Calculated properties

Task: estimate the HSE06@PBE result for PbBr2 (lead bromide) (Pnma) (+2% strain along [100], no Poisson relaxation).
Answer: theoretical lowest direct bandgap 3.402 eV

Task: estimate the SCAN result for Hg2In (I4/mmm) (remark: doubtful: it includes the strain energy of another functional's geometry).
Answer: formation enthalpy 0.00 eV/atom

Task: estimate the PBE result for InAl3O6 (R3).
Answer: effective mass of electrons 0.35 m₀

Q: What does MEAM (force field) give for CoCu3 intermetallic (Pmmm) (remark: without LO-TO splitting)?
A: The highest Γ-point phonon frequency is 237 cm⁻¹.

Task: estimate the r2SCAN result for spinel TiCrCuS4 (Imma) (+1% (100) biaxial strain) (remark: doubtful: two programs disagree under PBEsol).
Answer: lattice strain Δd/d_0 of the (100) planes -0.782 %

Task: estimate the r2SCAN+rVV10 result for Si4C3Ge (R3m).
Answer: V/N 13.3 A^3/atom

Q: What does r2SCAN give for SbGaP2 (P-4m2)?
A: The theoretical E_gap is 0.00 eV.

Task: estimate the MACE-MPA-0 (machine-learned potential) result for ZrGe2SiO8 (C2/m).
Answer: formation enthalpy -2.38 eV/atom

Q: What does r2SCAN give for ZrLaNO2 (I2_12_12_1)?
A: The effective mass of electrons is 0.67 m₀.

Q: What does HSEsol give for alabandite (MnS) (at a pressure of 6 GPa) (remark: not the ground state)?
A: The theoretical E_gap is 0.00 eV.

Task: estimate the PBEsol result for W2CGe (P6_3/mmc).
Answer: formation enthalpy 0.07 eV/atom

Q: What does PBE give for MnCd3 intermetallic (P4/mmm) (sheared by +1.5% between the [100] and [001] axes)?
A: The net magnetization is 0.00 μB per atom.